monoclinic HfO2 (P2_1/c), nearest-neighbor Ti_Hf–Si_Hf pair, charge -1, spin 1/2, about C1 symmetry, nucleus: Hf with 7 O at 2.05 to 2.25 Å, 3.33 Å from the atom with the most spin / PBEsol on HSE06 geometries (remark: hardly checked against measurements for such a metal; the isotropic part lacks core polarization) / ¹⁷⁷Hf Fermi contact hyperfine interaction 12.1 MHz / ¹⁷⁷Hf anisotropic hyperfine parameter b (A∥ = a + 2b) -0.39 MHz